| Crystal | Symmetry | Case | Functional | Remark | Result |
|---|---|---|---|---|---|
| rhombohedral La₂Pd₆B (lanthanum palladium boride) | R-3m | (0001) face, slab thickness = 15.4 Å | HSEsol | doubtful: it includes the strain energy of another functional's geometry | E_surf 1.02 J/m² |
| rhombohedral SnPS₃ | R-3 | isolated sheet, layer number N = 1 | DFT (LDA) | - | ionization energy 6.00 eV |
| HgSnS | P21/m | (010) surface, 6.0 Å film | HSEsol | - | computed direct gap Eg,dir 1.428 eV |
| rhombohedral Cd₆S₅Se | R3 | substitutional Ga on the Cd site (site 1 of 4), substitution level 1/12 | DFT (r2SCAN) | - | cell parameter a 7.252 Å; cell length c 20.40 Å; average distance from the dopant site to its 4 nearest neighbors 2.380 Å; ΔV_atom/V_atom -0.369 % |
| rhombohedral Zn-In-Ga compound Zn₆InGa₈ | R-3 | neutral Ga vacancy defect (next to 6 Ga, 1 In and 3 Zn), 30-atom cell, μi = μi(pure element) | PET-MAD-S 1.6 (machine-learned potential) | - | formation energy E_f -0.01 eV |
| cubic Rb-Na-Bi compound RbNa₂Bi | Fm-3m | (110) face, slab thickness = 16.9 Å | DFT (PBEsol) | - | E_vac − EF 2.84 eV |
| α-titanium(II) oxide | - | - | PBEsol+DMFT | - | highest long-lived on-site d-electron moment in the paramagnetic (PM) phase 0.161 μB; maximum short-time (τ = 0) d-shell moment 1.475 μB; quasiparticle mass enhancement 1.316 |
| hexagonal MgV₄GaC₂ (magnesium vanadium gallium carbide) | P-6m2 | (11-20) face, slab thickness = 4.4 Å | DFT (r2SCAN) | - | average nearest-neighbor distance ⟨dNN⟩ 2.128 Å; vertical distance between the film's topmost and bottommost nuclei 3.223 Å; min. internuclear distance 1.892 Å |
| rhombohedral AgSb₂Te₄ | R-3m | isolated sheet, layer number N = 1 | r2SCAN+D3(BJ) | - | ΔHf -0.06 eV per atom |
| rhombohedral Ba-Rh-Zn compound Ba₂Rh₂Zn | R-3m | - | DFT (r2SCAN) | - | ΔHf -0.34 eV per atom |
| orthorhombic SrScCuTe₃ (strontium scandium copper telluride) | Cmcm | neutral Cu vacancy defect, 36-atom cell, μi = μi(pure element) | DFT (r2SCAN) | - | formation energy E_f 0.37 eV |
| trigonal Zr₂NbCN₂ | P-3m1 | (10-10) face, slab thickness = 11.1 Å | hybrid DFT (HSE06) | - | DOS within ~0.2 eV of EF 0.302 states/eV per atom |